DFT results

Crystal, Symmetry, Case, Theory, Remark, Result
HfCrSi2C4, P3m1, -, GGA-PBEsol, doubtful: the cell is unstable against strain in DFT, C11 330.4 GPa; C12 117.2 GPa; C13 110.7 GPa; C33 351.8 GPa; C44 -31.26 GPa
niobium(II) sulfide, Pm-3m, -, r²SCAN, -, electronic DOS in a window of about ±0.2 eV centered on the Fermi energy 0.527 states/eV per atom
ZnInAsSe, R3m, -, TM, doubtful: the cell isn't fully relaxed, average electron effective mass 0.05 m_e
TaAu, Cmme, -, r2SCAN+SOC, -, V/N 17.5 Å^3/atom
AgAuIn2Bi2, F222, -, vdW-DF-C09, -, V/N 24.8 Å^3/atom
Cu5In, C2/m, -3% biaxial strain parallel to (001), r²SCAN, -, length of lattice vector a 4.420 angstrom; unit-cell parameter b 7.787 angstrom; lattice constant c 4.604 angstrom; mass density 9.503 g/cc; mean distance to the closest neighbouring atom 2.534 angstrom; minimum first-shell distance around Cu 2.497 angstrom
Cd2Zn3S2Te3, R3m, -, PET-MAD-S 1.6 (machine-learned potential), -, Hill-averaged shear modulus GH 19.88 GPa; polycrystalline Young's modulus (Hill) 52.59 GPa; C11 78.49 GPa; C12 34.10 GPa; C13 32.19 GPa; C33 92.54 GPa
ordered In0.5Ga0.5Sn, P4/mmm, -, HSE, -, electronic DOS in a window of about ±0.2 eV centered on the Fermi energy 0.409 states/eV per atom; average electron speed at the Fermi level 12.81 10⁵ m/s
YTi2N3, I4/mmm, keeping the YZr2N3 lattice, r²SCAN, -, electronic DOS in a window of about ±0.2 eV centered on the Fermi energy 0.445 states/eV per atom
Ca2FeO3, Immm, -, r²SCAN, not the ground state, formation energy from the elements -2.51 eV/atom
CdMgZnSSe2, Cc, +1.5% uniaxial deformation along [010], DD-r2SCANH, -, computed minimum direct energy gap 3.242 eV
Pd3Au, Pmm2, -, r²SCAN, -, λe-ph 0.413; electronic mean free path ℓ at room temperature 5.707 nm
F, C2/m, -, optB86b-vdW, without LO-TO splitting, ω_max(Γ) 963 1/cm
fluorite-type PtSn2, -, +2% biaxial strain parallel to (111), r²SCAN, -, lowest ω_opt(Γ) (< 0 if imaginary) 114.9 1/cm
LaCoH6, R-3m, -0.5% biaxial strain in the (0001) plane, r²SCAN, -, static dielectric constant 24.6
Ge3C, R3m, -, GGA-PBEsol, -, V/N 17.1 Å^3/atom
Sc4SnN2S, P-6m2, -, GGA-PBEsol, -, electronic DOS in a window of about ±0.2 eV centered on the Fermi energy 0.343 states/eV per atom; Hill-averaged shear modulus GH 92.50 GPa; polycrystalline Young's modulus (Hill) 224.6 GPa; C11 255.2 GPa; C12 70.23 GPa; C13 67.23 GPa
HfZr2Ti3Al6, C2/m, -, rMS-RPBEl, -, electronic DOS in a window of about ±0.4 eV centered on the Fermi energy 0.780 states/eV per atom; ΔE_mix vs. P4/mmm HfTiAl2 and P4/mmm ZrTiAl2 0.202 meV per atom
Pt3Al, Pm-3m, -0.75% uniaxial deformation along [111], MEAM (force field), without LO-TO splitting, ω_max(Γ) 367 1/cm
SrCuTeF, P4/nmm, -, r²SCAN, -, static dielectric constant 12.4
K2GeBr4, C2/m, keeping the K2SnBr4 lattice, LDA, -, computed minimum direct energy gap 2.373 eV
Na2MgSnSe4, I-4, -, LDA, doubtful: it relaxed to a cell whose proportions differ from the given one's by over 8%, V/N 27.3 Å^3/atom
CaPtFeSi2, I-4m2, -, HSE, without LO-TO splitting, ω_max(Γ) 417 1/cm
AuAlSe2, P42/m, keeping the AgAlSe2 lattice, evGW@r2SCAN, -, computed minimum direct energy gap 5.039 eV
VMoF6, R-3, "+2.25% uniaxial strain along [11-20], other dimensions held", GGA-PBEsol, without LO-TO splitting, ω_max(Γ) 506 1/cm
SrZn2GaGe, Imm2, -, r2SCAN-L, -, electronic DOS in a window of about ±0.2 eV centered on the Fermi energy 0.207 states/eV per atom
SrAgZnSi2, I-4m2, -, OFR2, -, electronic DOS in a window of about ±0.2 eV centered on the Fermi energy 0.230 states/eV per atom
Sr2SeI2, P-3m1, -, vdW-DF2, without LO-TO splitting, ω_max(Γ) 155 1/cm
Sc2S, P-3m1, +2.4% uniaxial deformation along [1-100], GGA-PBEsol, -, V/N 20.3 Å^3/atom
Mg2LaTaO6, R-3, -, r²SCAN, -, lowest ω_opt(Γ) (< 0 if imaginary) 69.02 1/cm
Cs3Rb3H3Br2Cl, Cm, -, HSE, doubtful: it includes the strain energy of another functional's geometry, ΔE_mix vs. R3m CsRbHCl and R3m CsRbHBr 1.274 meV per atom
YGaN2, P-4m2, -0.5% uniaxial deformation along [100], CAM-B3LYP, -, computed minimum direct energy gap 5.873 eV